Simulation summary

GGA-PBEsol run on LaZnSi in P6_3/mmc, hexagonal, (11-20) facet, 6.3 Å film finished: work function = 3.73 eV